Computed values

compound, symmetry, method, remark, result
LaO₁₂Sr₃Ta₃, R3m, r²SCAN, has imaginary modes, most negative phonon frequency -168 cm⁻¹; high-frequency edge of the phonon DOS 895 cm⁻¹
Ca₃LaNP₂, Immm, r²SCAN, has imaginary modes, most negative phonon frequency -116 cm⁻¹; high-frequency edge of the phonon DOS 587 cm⁻¹; highest Γ-point LO phonon wavenumber 484 cm⁻¹
Bi3AlO6, Cmc21, r²SCAN, has imaginary modes, most negative phonon frequency -121 cm⁻¹; high-frequency edge of the phonon DOS 796 cm⁻¹; highest Γ-point LO phonon wavenumber 796 cm⁻¹
AuOTeY, P4/nmm, r²SCAN, has imaginary modes, most negative phonon frequency -46 cm⁻¹; high-frequency edge of the phonon DOS 551 cm⁻¹; highest Γ-point LO phonon wavenumber 533 cm⁻¹
GeS₄Sr₃, Pmn2₁, r2SCAN+rVV10, has imaginary modes, most negative phonon frequency -40 cm⁻¹; high-frequency edge of the phonon DOS 313 cm⁻¹; highest Γ-point LO phonon wavenumber 313 cm⁻¹
Al₃F₁₄Na₅, P4/mnc, r²SCAN, has imaginary modes, most negative phonon frequency -31 cm⁻¹; high-frequency edge of the phonon DOS 731 cm⁻¹; highest Γ-point LO phonon wavenumber 731 cm⁻¹
AgBSe₂, C2/c, r2SCAN+rVV10, has imaginary modes, most negative phonon frequency -49 cm⁻¹; high-frequency edge of the phonon DOS 712 cm⁻¹
Ba2CaBi2CuF14, C2/c, r²SCAN, has imaginary modes, most negative phonon frequency -24 cm⁻¹; high-frequency edge of the phonon DOS 500 cm⁻¹; highest Γ-point LO phonon wavenumber 500 cm⁻¹
HfO₈P₂Sr, C2/m, r²SCAN, has imaginary modes, most negative phonon frequency -56 cm⁻¹; high-frequency edge of the phonon DOS 1211 cm⁻¹; highest Γ-point LO phonon wavenumber 1211 cm⁻¹
Co₂F₈Fe, Fmm2, r2SCAN+U, has imaginary modes, most negative phonon frequency -53 cm⁻¹; high-frequency edge of the phonon DOS 616 cm⁻¹; highest Γ-point LO phonon wavenumber 616 cm⁻¹
F₃La, P6₃/mmc, r²SCAN, has imaginary modes, most negative phonon frequency -104 cm⁻¹; high-frequency edge of the phonon DOS 462 cm⁻¹; highest Γ-point LO phonon wavenumber 462 cm⁻¹
Cu₃S₈V₄, Cm, r²SCAN, has imaginary modes, most negative phonon frequency -133 cm⁻¹